Simulation summary

Q: What does r²SCAN give for interstitial H in Be4B (P4/nmm)?
A: The binding energy (BE) of one additional H atom is -1.09 eV, the lattice volume expansion due to a single hydrogen interstitial is 2.3 Å³ and the change in the cell's net magnetic moment due to a single hydrogen interstitial is 0.00 Bohr magnetons.